First-principles data

## Si0.5Ge0.5(100), with OH on each dimer's Si and H on its Ge, on alternate sides of the row, etch step (*GeH)(*Si)2Si(OH) + HF(g) → (*Si)2SiF(OH) + *GeH2 (HF breaking the Si-Ge dimer bond), at a site where one Si atom starts bonded to O at 1.66, Si at 2.35, Si at 2.37, Ge at 2.47 Å, 1.22 nm² cell
r2SCAN+rVV10 results
remark: one random arrangement of the alloy
ZPE correction to the activation energy from the adsorbed state: -0.09 eV
ΔZPE of the transition state relative to the separated reactants: -0.01 eV
ZPE contribution to the adsorption energy of the unreacted adsorbed state: 0.08 eV
ZPE correction to the reaction energy (separated reactants → product): 0.03 eV

## amorphous HfO2 with 6.7 OH per nm², then modified (added HCl: 6.7 per nm²), recoil ejection of H3O from the surface, kick along the outward normal to the group H3O as a whole, which has no covalent bonds to the surface and whose O lies 0.41 Å below the highest atom, 1.19 nm² cell at 0 K, one trajectory after a recoil of 3.361 eV, the departing fragment being the kicked atoms with any ligands that hung on them, less any that have broken away
r2SCAN molecular dynamics results
remark: may be off, as the trajectory didn't conserve energy well; a learned potential made the glass
Δz of the departing fragment at 8.8 fs: 0.51 Å
Δz of the departing fragment at 18.9 fs: 1.04 Å
Δz of the departing fragment at 29.31 fs: 1.52 Å
Δz of the departing fragment at 43.31 fs: 2.03 Å
Δz of the departing fragment at 66.65 fs: 2.51 Å
Δz of the departing fragment at 86.06 fs: 3.04 Å

## gas-phase dissociative ionization e⁻ + Te(tBu)Cl → TeCl + tBu⁺ + 2 e⁻
r2SCAN-D4//ωB97X-D3(BJ) results
remark: not checked against measurements
minimum energy thermochemically required for the reaction at 0 K: 8.60 eV

## Be_i in amorphous TaB2, largest-void insertion with ionic relaxation, mean of the per-site values
RPBE on r2SCAN geometries results
remark: not checked against measurements; a learned potential made the glass
heat of solution relative to bulk Be: -0.09 eV

## GaSb (F-43m) with Se on 6.25% of the Sb sites (1.1×10²¹ cm⁻³), periodic array of neutral dopants, at the undoped r2SCAN+rVV10 lattice, no spin-orbit coupling
LAK on r2SCAN geometries results
remark: the same calculation in HSE06 missed its lab check; the sampled k-points may miss some valleys
absorption-edge blueshift for the pristine host with as many added electrons and a uniform compensating background: 0.605 eV
optical effective mass for the same electron doping modelled by a uniform neutralising background instead of dopants: 0.211 m_e
unscreened plasma energy Ep of the undoped host with an equal conduction-electron density on a uniform positive background: 2.68 eV

## 8-formula-unit PbTiO3 perovskite supercell with 4 Zr substituted for Ti, one SQS cell, fully relaxed to zero stress, Cc symmetry, pseudocubic axes with a ≤ b ≤ c, single domain at 0 K, constant strain
LDA results
remark: the same calculation in r2SCAN+rVV10 missed its lab check; the cell is polar, so this may be a frozen ferroelectric's response
smallest principal static dielectric constant εs,min: 45.5
middle eigenvalue of the static dielectric tensor: 99.8
largest principal static dielectric constant: 146

## amorphous In-Ga-Zn oxide (In:Ga:Zn = 3:2:1), O atom (bonded to 2 In and 1 Ga; 2.87 Å from the defect) at interstitial H (charge -1; as H on metal; nearest metals Zn at 1.7 Å, In at 2.0 Å, Ga at 3.0 Å, In at 3.3 Å and Zn at 3.4 Å)
LAK on r2SCAN geometries results
remark: such values missed their lab check; a learned potential made the glass; usually not the lowest form at this charge; includes a lasting rearrangement of the glass
¹⁷O quadrupole coupling C_Q (eQV_zz/h): 4.65 MHz

## homogeneous gas-phase protolytic reaction between Pt(CH3)2(CO)2 and N2H4 producing Pt(NH2NH)(CH3)(CO)2 and CH4
transition-state theory with Eckart tunneling on PW6B95-D3(BJ)//ωB97X-D3(BJ) results
remark: the same calculation in ωB97M-V missed its lab check on rates
log10 k at 100 °C (high-pressure limit, k in cm³ molecule⁻¹ s⁻¹): -38.6
log10 k at 200 °C (high-pressure limit, k in cm³ molecule⁻¹ s⁻¹): -33.7
log10 k at 300 °C (high-pressure limit, k in cm³ molecule⁻¹ s⁻¹): -30.4
log10 k at 400 °C (high-pressure limit, k in cm³ molecule⁻¹ s⁻¹): -27.9